[rev-vdW-DF2] (101) surface of α-cristobalite SiO2 with 4.9 Q³ silanols/nm², band of the O-H stretch of OH bonded to Si (one mode per cell) at the reacting site after the step O-HfBr3* + NH3 → O-HfBr2(NH2)* + HBr (earlier: HfBr4 binds at O-H and loses Br as HBr), supercell cross-section 1.6 nm² (remark: not checked against measurements; the product may have lower forms): IR intensity per cell with the field normal to the surface = 6.7 km/mol
[r²SCAN+rVV10] polar orthorhombic Hf0.5Zr0.5O2 (space group 29) with a cation-site Sn fraction of 6.25%, (111) film, biaxial strain ε = +2%, one Hf15Zr15Sn2O64 quasirandom cell, lowest-lying unconstrained +P to −P path found, 32 f.u.: transition-state cell volume normalised by the number of cation sites = 34.05 Å^3, calculated bandgap (at the transition state) = 4.54 eV
[HISS] tetragonal HfSiO4 in I41/amd, #141, cobalt substituting for hafnium (Co(Hf)), spin state with total moment 3 μB for defect charge -2 and 2 μB for defect charge -3 (remark: such values missed their lab check): reorganization energy in charge state -2, from the optimized geometry of charge state -3 = 1.13 eV, S (q = -2, from the q = -3 geometry) = 28, effective phonon frequency ħΩ for charge state -2 in the -2/-3 configuration coordinate diagram = 34 meV, reorganization energy in charge state -3, from the optimized geometry of charge state -2 = 1.04 eV, S (q = -3, from the q = -2 geometry) = 27, effective phonon frequency ħΩ for charge state -3 in the -2/-3 configuration coordinate diagram = 31 meV
[DFT-r2SCAN] zinc blende ZnS, interstitial hydrogen atom (H(i)), charge +1, C3v symmetry, local vibrational mode: the highest of 4 found about its light atoms, mainly a stretch of S-H: harm. freq. = 2646 cm-1, harmonic mode frequency ω (64-site supercell, Brillouin zone sampled at one point) = 2655 cm-1, harmonic wavenumber with deuterium substituted for the hydrogen atom of the defect = 1898 cm-1, harmonic vibrational wavenumber after ³²S → ³⁴S substitution of one S atom 1.34 Å from the H of the defect = 2644 cm-1
[optB88-vdW//rev-vdW-DF2] reaction Cu(hfac)(cod)* → Cu(CF3C(O)CC(CF3)O)(cod)* + H* on Al-terminated θ-CuAl2(001) precovered with 15.9 Al per nm², 1.83 nm² cell, cod: 1,5-cyclooctadiene, hfac: hexafluoroacetylacetonate (remark: the same calculation in rev-vdW-DF2 missed its lab check on clean surfaces' barriers; the surface itself rearranges): Ea from the adsorbed reactant = 2.41 eV, TS energy vs. gas-phase reactant = -0.85 eV
[ωB97M-V/SMD//B3LYP-D4] the aqueous cleavage of the Ti-N bond of Ti(NH2)3-NHTi(NH2)3 (a cluster model of a nitrogen-rich nitride of Ti) by HCl, 3 further explicit waters, etchant at 1 mol/L, its parts already together, direct path with no adduct (remark: this method missed its lab check; the metal has fewer neighbors than in many solids, so may react far more easily than its film; the metal may hold too few waters; ωB97M-V's barriers on metals are below measured ones; forms with a further bridge, which can be much lower, were left out): ΔE‡_elec(gas) contribution to ΔG‡ (25 °C) = 35.6 kJ mol⁻¹, continuum solvation contribution to the Gibbs energy of activation at 25 °C = 38.0 kJ mol⁻¹, vibrational zero-point term in the activation Gibbs energy at T = 25 °C = -3.5 kJ mol⁻¹, thermal enthalpy component of the free energy barrier at 25 °C = -1.8 kJ mol⁻¹, entropic contribution (−TΔS‡) to the Gibbs free energy of activation at 25 °C = 3.2 kJ mol⁻¹
[DD-r²SCAN] zinc-blende GaAs in F-43m, interstitial Mo, net spin 2 μB at charge +2 and 1 μB at charge +1 (remark: such values missed their lab check): vertical transition energy for radiative electron capture, initial charge state +2 = 0.82 eV, Franck-Condon photoionization energy for electron release from charge +1 = 1.13 eV, Eem for hole capture at q = +1 (vertical, if radiative) = 0.22 eV, vertical hole photoionization energy of the defect in charge state +2 = 0.53 eV
[rev-vdW-DF2] AlCl3(ads) on RuAl(100) with Al termination and a precoverage of 14.9 Al/nm², cell cross-section 1.07 nm^2 (remark: the layer is metastable): d_min(Al_ads-Al_surf) = 2.56 angstrom, minimum adsorbate–surface Cl–Al distance = 2.29 angstrom, d_max(Al-Cl) within the adsorbate = 2.36 angstrom
[RPBE//rev-vdW-DF2] CH3N(CH3)CHC(CH3)O adsorbed on Al/Cu-terminated η2-CuAl(001) (axes b < c < a) (remark: the same calculation in rev-vdW-DF2 missed its lab check): energy of formation from CH4(g), H2O(g), NH3(g) and H2(g) = 5.38 eV
[PBEsol on r²SCAN geometries] hexagonal TaN in P-6m2, #187, solute Fe atoms, chemical potentials bounded by the elemental phases or spontaneous vacancy formation, competing compounds not considered (remark: not checked against measurements; this route is in doubt): equilibrium interstitial diffusion activation energy Q in the Ta-rich limit, measured from its lowest-energy site = 8.01 eV, equilibrium interstitial diffusion activation energy Q in the N-rich limit, measured from its lowest-energy site = 10.68 eV
[DFT-HSE06] alpha-Al2O3 in R-3c, #167, copper–nitrogen complex (Cu(i)–N(O)), charge -1, spin 1/2, about C1 symmetry, nucleus: O with 3 Al at 1.82 to 1.88 Å and 1 Cu at 2.01 Å, 2.53 Å from the atom with the most spin (remark: this charge is never the stable one): isotropic ¹⁷O hyperfine constant A_iso = -168 MHz, anisotropic part b of the ¹⁷O hyperfine interaction (A∥ = a_iso + 2b) = -18.6 MHz, eQV_zz/h at the ¹⁷O nucleus = 2.22 MHz, quadrupole asymmetry parameter = 0.80, net spin within the atom's Voronoi cell = 0.125 electrons, site-projected net spin of s character (PAW sphere) = 0.018 electrons
[DFT-r2SCAN] F on O's site in amorphous In-Ga oxide (In:Ga = 2:1) (remark: a learned potential made the glass; not checked against measurements; a lower hop is often missed; one hop doesn't show how mobile it is; the sites that gave a value needn't be typical): σ over sites of the minimum single-hop migration barrier, F at q = +1 = 0.75 eV
[r²SCAN with semicore states] amorphous oxide with a metal composition of In:Ga:Zn = 3:1:1, Ga atom (bonded to 4 O at 1.81 to 1.86 Å), defect-free, melt-quenched sample 6 (remark: such values missed their lab check; a learned potential made the glass): ⁷¹Ga NMR quadrupolar coupling parameter C_Q = 17.5 MHz
[harmonic transition-state theory on rev-vdW-DF2] surface reaction SiH3N(CH3)2(ads) → SiH2N(CH3)2(ads) + H(ads) on Co/Si-terminated CoSi(100) initially covered with CH2CHCH2 at 3.4 per nm², cell cross-section 1.17 nm^2 (remark: this method missed its lab check on clean surfaces' barriers; the barrier may be too high, as the path starts above the reactants' lowest state; the layer rearranges into a higher form than its reference, and a lower one may exist; may be too fast, as any rise to the separated fragments isn't counted): log10(sr) at 300 °C, with sr the reactive sticking coefficient without blocking by the layer = -2.0
[DFT-HSE06] anatase (TiO2), chromium substituting for titanium (Cr(Ti)), spin state with total moment 2 μB for defect charge 0 and 3 μB for defect charge -1 (remark: such values missed their lab check): reorganization energy in charge state 0, from the optimized geometry of charge state -1 = 1.03 eV, S (q = 0, from the q = -1 geometry) = 18, effective phonon frequency ħΩ for charge state 0 in the 0/-1 configuration coordinate diagram = 51 meV, reorganization energy in charge state -1, from the optimized geometry of charge state 0 = 1.17 eV, S (q = -1, from the q = 0 geometry) = 22, effective phonon frequency ħΩ for charge state -1 in the 0/-1 configuration coordinate diagram = 48 meV
[r²SCAN molecular dynamics] WSe2, Se PKA, 2H polytype, bonded to 3 W, 150-atom cell at 0 K, r2SCAN+rVV10 lattice, recoil about 3° off [0001] and 47° from a bonded neighbour, impact parameter 0.2 Å to the Se atom 3.3 Å ahead: max. PKA displacement (E_PKA = 39.1 eV) = 2.51 angstrom, max. PKA displacement (E_PKA = 42.8 eV) = 2.65 angstrom
[r²SCAN+rVV10 on rescaled r²SCAN geometries] WN in Pm-3m, Ar migration by the interstitial mechanism, at rest Ar takes a site of N and pushes that atom out (remark: not checked against measurements; the lowest interstitial has a host atom off its site, which may take a high barrier to reach; in the undisturbed crystal it would dissolve less, bind to vacancies much more strongly and perhaps move faster; the small cell strains the interstitial, raising its energy; a lower path may have been missed; reaching this path from the most stable site may cost more): classical energy barrier to three-dimensional migration (no ZPE) = 3.77 eV, migration energy Em for three-dimensional diffusion including r2SCAN ZPE = 3.78 eV
[DFT-HSE06] Zn_Al near the a-Al2O3/a-InGaZn4O7 interface, interface 2, depth 0.1 Å into a-Al2O3, 4 oxygen neighbors (remark: one site in one model; the glass itself may hold the carrier; this method missed its lab check): 0/-1 CTL referenced to the VBM of amorphous InGaZn4O7 = 0.83 eV, depth of the (0/-1) defect level below the conduction band edge of amorphous InGaZn4O7 = 1.65 eV, 0/-1 CTL referenced to the VBM of amorphous Al2O3 = 0.92 eV, depth of the (0/-1) defect level below the conduction band edge of amorphous Al2O3 = 4.52 eV
[HSE06-D3(BJ)//r²SCAN+rVV10] unpassivated β-Ga2O3(010), reaction H2 → H* + H* (dissociative adsorption), periodic surface cell, 1.37 nm² (remark: r2SCAN+rVV10 missed its lab check on barriers): energy barrier measured from the adsorbed state = 0.06 eV, apparent barrier referenced to separated reactants = -0.20 eV
[ωB97X-D3(BJ)] transition state of the gas-phase protolysis SiCl(CH3)3 + CH3C(O)OH → SiCl(CH3)2(OC(CH3)(O)) + CH4, singlet-state reaction: bond-forming H···C distance = 1.32 angstrom, H–C Mayer bond order (forming bond) = 0.48
[LC-ωPBE-D3(BJ)/SMD//B3LYP-D4 with no outer waters and a literature proton hydration energy] one-electron reduction of aqueous [V(NH3)(H2O)5]³⁺ to [V(NH3)(H2O)5]²⁺ (remark: the same calculation in ωB97M-V/SMD missed its lab check; the method's mean absolute error on like measurements is 0.44 V): E°_red (vs. SHE) = 0.57 V
[r²SCAN+rVV10] hydroxylated wurtzite ZnO(10-10), with 3.0 terminal OH, 3.0 bridging OH and 3.0 H2O per nm², C atom (in C4H10AlO; bonded to 3 H and C; one of 2 alike) of the adsorbed product of the step O-H* + AlMe2(OiPr) → O-AlMe(OiPr)* + CH4, coverage 0.75 per nm² (remark: the product may have lower forms): interatomic distance between bonded C and H atoms = 1.09 angstrom, length of the C–C bond = 1.52 angstrom, vertical distance above the highest heavy atom of the adsorbate-free surface = 2.0 angstrom
[ωB97M-V//ωB97X-D3(BJ)] gas-phase dissociation NbO(OH)(OiPr)2⁺ → Nb(OH)(OiPr)2 + O⁺ (remark: not checked against measurements; a ground state's spin is unsure): dissociation energy D_0 = 12.05 eV
[DFT-r2SCAN] wurtzite BeO, rhenium substituting for beryllium (Re(Be)) (remark: the spin is unsure): no. of unpaired e⁻ (charge -3) = 2, no. of unpaired e⁻ (charge -4) = 1, no. of unpaired e⁻ (charge -5) = 0.0, Re site-projected magnetic moment inside the PAW augmentation sphere, defect charge +4 = 0.78 Bohr magnetons, Re site-projected magnetic moment inside the PAW augmentation sphere, defect charge +3 = 1.60 Bohr magnetons, Re site-projected magnetic moment inside the PAW augmentation sphere, defect charge +2 = 0.83 Bohr magnetons